We ran r2SCAN on a regular Al-O bond near the interface of Al2O3 on In-terminated InP(001) (1.3 Å into the amorphous Al2O3 from interface 1, the upper cation-terminated (001) face of InP against Al2O3, total charge 0, reaction: Al-O + H2 → Al-H + H-O) (remark: one path at one site in one model; only H's modes are counted, with one too many at the saddle; not checked against measurements) and found that its zero-point correction to the forward barrier (with hydrogen) is 0.076 eV, its zero-point correction to the forward barrier (with deuterium) is 0.054 eV, its zero-point correction to the reverse barrier (with hydrogen) is -0.025 eV, its zero-point correction to the reverse barrier (with deuterium) is -0.018 eV, its zero-point correction to the reaction energy (with hydrogen) is 0.101 eV and its zero-point correction to the reaction energy (with deuterium) is 0.072 eV.